Simulation summary

When TlF<sub>4</sub> (C2/m, No. 12) is calculated with r²SCAN+rVV10, the electron mass within layers is 0.67 m_e, the electron density of states mass is 0.74 m_e, the effective density of conduction states at 300 K is 1.6e+19 per cm³, the distance to the next conduction band is 1.49 eV, the hole mass is 9.1 m_e and the hole mass within layers is 11 m_e.
We ran r²SCAN+U+rVV10 shifted to the HSE06 gap on KFeRhCl<sub>6</sub> (P312, No. 149) and found that its refractive index at 589 nm (across c) is 2.02 and its refractive index at 589 nm (along c) is 1.93.
When Ba<sub>2</sub>CaSn<sub>2</sub> (C2/m, No. 12) is calculated with r²SCAN, the mean Bader basin volume (Ba) is 34.2 Å³, the mean Bader basin volume (Ca) is 17.5 Å³ and the mean Bader basin volume (Sn) is 55.7 Å³.
We ran r²SCAN on BaGa<sub>2</sub>SiS<sub>6</sub> (P1, No. 1) and found that its elastic constant (C11) is 75.2 GPa, its elastic constant (C12) is 21.5 GPa, its elastic constant (C13) is 11.1 GPa, its elastic constant (C22) is 73.5 GPa, its elastic constant (C23) is 21.5 GPa and its elastic constant (C33) is 77.1 GPa.
When Ca5AuSn4 (P4/mmm) is calculated with r²SCAN, the formation energy is -0.72 eV/atom.
When CaPtF<sub>6</sub> (calcium hexafluoroplatinate) (R-3, No. 148) is calculated with r²SCAN, the cohesive energy with spin-orbit coupling is 4.17 eV/atom.
When LaPtSn3 (Cmmm) is calculated with r²SCAN, the calculated band gap is 0.00 eV.
We ran r²SCAN+U on BiFeSc2O6 (R3) and found that its largest spin moment within a sphere is 4.01 μB.